DFT results

compound, symmetry, case, method, remark, result
NbWO5, No. 15, -, r2SCAN+U, -, "maximum atomic magnetic moment μ_max 0.42 μ_B; μ0M 0.00 T; lowest energy among non-FM spin configurations, referenced to FM -1 meV per magnetic atom"
Zn8(TeO)(O2)7, No. 146, -, r2SCANh, -, volume 10.8 Å³ per atom
Cd16FeSi15N32, P1, -, HSE06, -, calculated band-gap energy 1.08 eV
ThMn3Al2, P6/mmm, (10-10) surface, r2SCAN, -, adsorption energy of intact N2 (r²SCAN) -2.68 eV
wurtz-stannite Ag2CdSiS4, -, (230) face, r2SCAN+rVV10, perhaps lowered by a distortion, surface energy 0.43 J m-2
Rb2KGdI6, No. 5, -, an estimate of Ce³⁺'s light (r2SCAN+U ΔSCF and a learned potential's force constants), -, "estimated Ce³⁺ Stokes shift 0.08 eV; est. emission FWHM per band (Ce³⁺ doublet, 300 K) 111 meV"
Ta2CN, No. 123, -, r2SCAN, -, shear modulus 191 GPa; modulus of elasticity in tension 484 GPa
SrPdIn6, No. 123, -, r2SCAN, -, formation energy from the elements -0.44 eV/atom
Ti2V3C4, No. 12, (201) face, r2SCAN, -, WF 3.50 eV
double perovskite Sr2MgTeO6, No. 87, -, r2SCAN+U+rVV10, -, volume 12.3 Å³ per atom
Hg8Zn3MoTe12, No. 1, (-111) face, r2SCAN+rVV10, -, surface energy 0.34 J m-2
Ca3GeN3, No. 148, -, r2SCAN, -, volume 16.1 Å³ per atom